Simulation summary

With DFT-PBE, we obtain for a two-dimensional crystal of FeI₂ a lattice constant a of 4.029 Å, a mean distance to the nearest neighbour of 2.830 Å, a height between the outermost atoms of 3.224 Å, a shortest distance from I to its first shell of neighbours of 2.830 Å and a longest distance from I to its first shell of neighbours of 2.830 Å.
Experimentally, TiHfO4 (Pbcn) has a density of 7.21 g/cm³. Calculations on TiHfO₄ (P2/c, #13) with DFT-r2SCAN yield a lattice constant a of 4.879 Å, a lattice constant b of 5.157 Å, a lattice constant c of 5.007 Å, a density of 7.710 g/cm³, a mean distance to the nearest neighbour of 1.924 Å and a β of the conventional cell of 96.91 °.
With DFT-PBE, we obtain for TaSbO₅ (I4mm, #107) (at 2.5 GPa) a lattice constant a of 5.323 Å, a lattice constant c of 9.168 Å, a density of 4.893 g/cm³, a mean distance to the nearest neighbour of 1.904 Å, a shortest distance from Ta to its first shell of neighbours of 1.854 Å and a longest distance from Ta to its first shell of neighbours of 1.926 Å.
With DFT-PBEsol, we obtain for InTlHg₄Sr₂ (R3̄m, #166) a lattice constant a of 5.283 Å, a lattice constant c of 25.95 Å, a density of 10.30 g/cm³, a mean distance to the nearest neighbour of 3.215 Å, a shortest distance from Hg to its first shell of neighbours of 3.204 Å and a longest distance from Hg to its first shell of neighbours of 3.737 Å.